According to MPB, on r²SCAN with the gap of G₀W₀@r²SCAN, KMgSb in P4/nmm, #129 (gap: G0W0, wavelength: 532, height: 106) has a smallest centre-to-centre separation of a waveguide pair at λ = 532 nm of 474 nm. According to DFT-r2SCAN, La5Ge5Si2 in C2/m has a net spin moment of 0.0 μB/atom.